Computed values

formula	method	remark	result
SrBiO3 (010)/LiAlSi (110) interface	r2SCAN+rVV10	-	work of separation 3.07 J/m²; shortest distance across 1.69 Å; interface dipole 0.31 eV
magnesium germanium arsenide (110)/silver aluminum selenide (110) interface, lattice match 2	r2SCAN+rVV10	-	work of separation 0.54 J/m²; shortest distance across 2.49 Å; interface dipole -0.25 eV
a-Sc0.7Ca0.3O1.35 deposited on 4H-SiC	r2SCAN with hybrid band edges	a learned potential made the glass; this method failed a lab check: barrier for electrons	electron barrier -0.107 eV
copper aluminum ditelluride (103) contacted by Ta2AlC (0001)	r2SCAN+rVV10 with HSE06 band edges	this method failed a lab check: a barrier's change between two metals on one substrate	electron barrier 1.74 eV; hole barrier 0.37 eV